First-principles data

r2SCAN+SOC predicts that Tl2Zn3TcF12 in R-3m has a m_L(Tc) with spins along the c direction of -0.053 μ_B and a m_orb(Tc) for M ∥ a of -0.052 μ_B.